AlSbP2Br2 in P2/m, monoclinic, at 1 GPa
functional: PBEsol
distance from phosphorus to the furthest atom in its first coordination sphere: 2.116 Å
volumetric strain: -2.345 %

WP2 in C2/m, -1% biaxial strain in the (100) plane
functional: PBEsol
distance from phosphorus to the furthest atom in its first coordination sphere: 2.768 Å
relative change in the (100) interplanar spacing: 0.649 %

Ga3AlP2As2 in Pm, monoclinic, +1.6% biaxial strain in the (001) plane
functional: PBE
distance from phosphorus to the furthest atom in its first coordination sphere: 2.440 Å
relative change in the (001) interplanar spacing: -0.764 %

BaPbPI in Pmm2, at 2 GPa
functional: PBE
distance from phosphorus to the furthest atom in its first coordination sphere: 3.016 Å
volumetric strain: -10.05 %